DFT results

## Ti2SiGeO8 (I-4m2)
MACE-MPA-0+D3(BJ) (machine-learned potential) results
mean atomic volume: 10 Å3/atom

## La2AlGaO6 (R-3)
r2SCAN results
median optical transition energy E_med: 9.365 eV

## orthorhombic InSe₃ (No. 63)
rev-vdW-DF2 results
ΔE_f: -0.1 eV per atom

## rhombohedral SrCaLa₂CoTe₂O₁₂ (No. 146)
HSE06 results
calculated bandgap: 4.0 eV

## triclinic C₆H₈N₁₀O₁₀ (No. 2), under biaxial strain of +0.8% in the (010) plane
r2SCAN+D3(BJ) results
E_strained − E_unstrained: 0.145 meV atom⁻¹
mean in-plane normal stress in the tension-positive convention: 0.319 GPa

## Ti4CoAl3 (Cm), +1% biaxial strain in the (001) plane
PBEsol results
mean atomic volume: 15 Å3/atom

## tetragonal Ti₄NbN₅ (No. 139)
PBEsol results
ΔE_f: -1.8 eV per atom

## trigonal ordered Hf₀.₅Zr₀.₅C (No. 156)
PBEsol results
mean atomic volume: 12 Å3/atom

## tetragonal ordered Ge₀.₉Si₀.₁ (No. 82)
GFN1-xTB (tight binding) results
remark: without LO-TO splitting
top zone-centre optical mode: 298 cm^-1

## LaCoPb (P4/nmm)
r2SCAN results
remark: doubtful
lowest zone-centre optic mode frequency (negative when imaginary): 63.86 cm^-1

## monoclinic Co₃CuNi₄ (No. 10)
r2SCAN results
remark: doubtful: it includes the strain energy of another functional's geometry
ΔE_f: 0.0 eV per atom

## trigonal NaLiZnTe₂ (No. 156), under biaxial strain of +1.5% in the (0001) plane
mTASK results
conduction-band effective mass: 0.19 m₀

## cubic KHgCl₃ (No. 221)
PBEsol results
remark: without LO-TO splitting
top zone-centre optical mode: 238 cm^-1

## triclinic ordered Mg₀.₂Cd₀.₆Zn₀.₂S₀.₆Se₀.₄ (No. 1), P1 configuration, 47% heteroatomic pairs
SevenNet-0 (machine-learned potential) results
ΔE_f: -0.8 eV per atom

## tetragonal BeCAs₂ (No. 122)
PBE0-1/3 results
calculated bandgap: 1.2 eV

## trigonal Ba₂PbS₃ (No. 164)
PBEsol results
C33: 73.34 GPa
C44: 38.71 GPa
isotropic Poisson ratio (VRH): 0.279
speed of sound (longitudinal, polycrystalline): 3.989 km/s
polycrystalline transverse sound velocity: 2.209 km/s
Debye characteristic temperature from elastic data: 236.7 K